crystal  symmetry  system  theory  total spin magnetic moment of the cell [μB]  highest spin moment of any atom [μB]
KLaSe4Si  P21  neutral La vacancy (V_La), 28-atom host supercell  mTASK  1  0.204